DFT results

- Hf3MgAg2Se8 (space group R-3m, No. 166), (0001) surface plane: r2SCAN (remark: may be polar) surface energy σ 0.5 J/m2
- Ni4SrB (space group P6/mmm, No. 191), (0001) surface plane, spin-paired calculation: r2SCAN surface energy σ 1.7 J/m2